Formula  Space group  System  Functional  Result
Sc₆ZrNb  No. 25  -  r2SCAN  volume 23.2 Å³ per atom
GaAlNSb  No. 8  Cm ordering, 50% unlike pairs  PBEsol  volume 18.2 Å³ per atom
LuAgPb  No. 186  -  TPSS  density of states within about 0.2 eV of the Fermi level 0.177 states/eV per atom
Ca₂Pt₂In  No. 15  -  r2SCAN  density of states within about 0.2 eV of the Fermi level 0.315 states/eV per atom